Computed values

When CsEu$_{2}$Cl$_{5}$ in I4/mcm, no. 140 is calculated with r²SCAN with spin–orbit coupling, the magnetic anisotropy energy density is 1.19 MJ/m³, the magnetocrystalline anisotropy energy is 0.86 meV per magnetic atom, the magnetic anisotropy field H$_{K}$ is 4.3 T, the magnetic hardness parameter is 1.74 and the theoretical (BH)_max is 99 kJ/m³.
We ran r²SCAN+U on AgFeO$_{4}$ in P$\bar{1}$, no. 2 and found that its electron occupation of the 4d subshell per silver atom is 9.3, its barycentre of the filled part of the Ag 4d band referenced to the valence band edge E$_{v}$ is -3.77 eV, its electron occupation of the 3d subshell per iron atom is 5.7, its barycentre of the filled part of the Fe 3d band referenced to the valence band edge E$_{v}$ is -5.67 eV, its electron occupation of the 2p subshell per oxygen atom is 4.7 and its barycentre of the filled part of the O 2p band referenced to the valence band edge E$_{v}$ is -3.62 eV.